First-principles data

CsTaAsPO₈ (#8) | r2SCAN+rVV10 (remark: doubtful: the cell and its end members may not have kept one structure) | energy relative to the composition-weighted average of CsTaP₂O₈ and CsTaAs₂O₈ in their C2/m forms: 4.073 meV per atom